First-principles data

Ca2CoAg (space group No. 123), (001) biaxial strain, ε = +1%
functional: revPBE
theoretical band gap: 0.00 eV

TaNbW2S8 (space group Pm)
functional: GGA-PBE
theoretical band gap: 0.00 eV

ordered ZrSi0.25Ge0.75 (space group No. 25)
functional: GGA-PBEsol
theoretical band gap: 0.00 eV

BiSbTe2 (space group No. 156), (0001) biaxial strain, ε = -2.4%
functional: r2SCANh
remark: doubtful: the gap is so narrow that the bands may be crossed or inverted
theoretical band gap: 0.05 eV

BiSb3Se2Te4 (space group No. 8), +2.25% [010] uniaxial strain, lateral dimensions fixed
functional: rev-vdW-DF2
remark: doubtful: the gap is so narrow that the bands may be crossed or inverted
theoretical band gap: 0.08 eV

Pt3S2Se4 (space group No. 12), (001) biaxial strain, ε = -2.4%
functional: PBE0
theoretical band gap: 0.63 eV

SrMnBi2 (space group No. 119), +1.5% [110] uniaxial strain
functional: B3LYP
remark: doubtful: the step to a band edge, which was taken from another method's bands, may not hold here
theoretical band gap: 1.05 eV

Ti2NbCN2 (space group Amm2), -0.5% biaxial strain in the (100) plane
functional: GGA-PBE
theoretical band gap: 0.00 eV